DFT results

Compound, System, Theory, Remark, ¹¹⁹Sn isotropic hyperfine parameter [MHz], Anisotropic ¹¹⁹Sn hyperfine coupling constant b (A∥ = a + 2b) [MHz]
tetragonal rutile SnO2, "Ga–Ga defect pair (GaSn–GaSn), charge -1, spin 1/2, about Cs symmetry, nucleus: Sn with 6 O at 2.06 to 2.09 Å, 4.76 Å from the atom with the most spin, mean of 2 alike", DD-PBE0 on HSE06 geometries, the isotropic part lacks core polarization, 11.0, -0.95